Calculated properties

We ran r2SCAN on a (011)-oriented α-cesium pentaborate surface (top layer B, then O, from the bulk band edges) and found that its electron affinity (EA) is 1.1 eV.